{"formula": "orthorhombic HfZr₄CN₄", "sg": "Imm2", "case": "shear strain of +1.5% between the [100] and [001] directions", "xc": "GGA-PBEsol", "mean distance to the nearest neighbour [Å]": 2.251, "shortest distance from Hf to its first shell of neighbours [Å]": 2.223, "longest distance from Hf to its first shell of neighbours [Å]": 2.282}